Computed values

| Formula | Symmetry | System | Theory | Remark | Magnetization M [μB per atom] |
|---|---|---|---|---|---|
| VAu3 | P63/mmc | - | DFT-PBEsol | not the ground state | 0.63 |
| Li3OsO4 | C2/m | (010) surface, 4.3 Å film | DFT-r2SCAN | not the ground state | 0.21 |
| MgRuO4 | - | (001) thin film, film thickness ~10 Å, plane indexed on the ordered lattice, Se replacing the outermost O atoms | BLYP | - | 0.07 |
| monoclinic UAg2Tl2Se4 | No. 12 | (010) surface plane, 8.3-Å-thick slab | DFT-PBEsol | - | 0.22 |
| cubic MgFeIr2 | No. 225 | (110) surface plane, 4.3-Å-thick slab | DFT-PBEsol | - | 0.64 |
| cubic TiNbVSn | No. 216 | (110) surface plane, 4.5-Å-thick slab | DFT-r2SCAN | doubtful | 0.14 |
| tetragonal WCo8 | No. 139 | (001) surface plane, 5.2-Å-thick slab | HSEsol | - | 1.37 |
| Pt4Ni | C2/m | - | DFT-r2SCAN | - | 0.34 |